Calculated properties

According to r2SCAN shifted to the HSE06 gap, monoclinic CaLaO₂(O₂) [Cm] has a n(589 nm) at 40° from the a axis of 2.71, a refractive index along the b axis at 589 nm of 2.83 and a n at 589 nm along the indicatrix axis 31° from the crystallographic c axis of 2.95.
According to r2SCAN+rVV10 shifted to the HSE06 gap, triclinic C₈H₁₆Cl₅NbO₂ [P1̄] has a RI at 589 nm (vibration direction 51° from b) of 1.80, a n(589 nm) at 38° from the a axis of 1.85 and a n at 589 nm along the indicatrix axis 14° from the crystallographic c axis of 1.98.
At the r2SCAN+rVV10 shifted to the HSE06 gap level, rhombohedral NaAcSe₂ [R3̄m] shows a n⊥c (λ = 589 nm) of 2.44 and a refractive index along the c axis at 589 nm of 2.32.
According to r2SCAN shifted to the HSE06 gap with spin–orbit coupling, trigonal Cs₃AtCl₂ [P3̄m1] has a n⊥c (λ = 589 nm) of 1.72 and a refractive index along the c axis at 589 nm of 1.74.
At the r2SCAN+rVV10 shifted to the HSE06 gap level, Sm(NH2SO3)3·H2O [P-1] shows a n(589 nm) at 24° from the a axis of 1.61, a n at 589 nm along the indicatrix axis 46° from the crystallographic c axis of 1.61 and a RI at 589 nm (vibration direction 34° from b) of 1.64.
According to r2SCAN+U shifted to the HSE06 gap, orthorhombic Tl₂ZnFeF₆ [Immm] has an a-axis refractive index at 589 nm of 1.87, a refractive index along the b axis at 589 nm of 1.86 and a refractive index along the c axis at 589 nm of 1.86.
At the r2SCAN+rVV10 shifted to the HSE06 gap level, monoclinic KAgCdS₂ [P2/c] shows a refractive index along the b axis at 589 nm of 2.28, a n(589 nm) at 3° from the a axis of 2.31 and a refractive index at 589 nm nearly normal to the ab plane of 2.35.
According to r2SCAN+rVV10 shifted to the HSE06 gap, C9H14O4S [P-1] has a n(589 nm) at 38° from the a axis of 1.58, a RI at 589 nm (vibration direction 11° from b) of 1.62 and a n at 589 nm along the indicatrix axis 29° from the crystallographic c axis of 1.68.
At the r2SCAN+rVV10 shifted to the HSE06 gap level, K2Ca2AsP [P4mm] shows a n⊥c (λ = 589 nm) of 2.64 and a refractive index along the c axis at 589 nm of 2.60.
At the r2SCAN+rVV10 shifted to the HSE06 gap level, Ca(NH3)2(BH4)2 [Pbcn] shows an a-axis refractive index at 589 nm of 1.61, a refractive index along the b axis at 589 nm of 1.61 and a refractive index along the c axis at 589 nm of 1.60.
At the r2SCAN+rVV10 shifted to the HSE06 gap level, tetragonal Fr₅CuO₂Se [P4/mmm] shows a n⊥c (λ = 589 nm) of 2.02 and a refractive index along the c axis at 589 nm of 2.04.
At the r2SCAN+rVV10 shifted to the HSE06 gap level, NaTl2PS4 [I-42m] shows a n⊥c (λ = 589 nm) of 2.80 and a refractive index along the c axis at 589 nm of 2.71.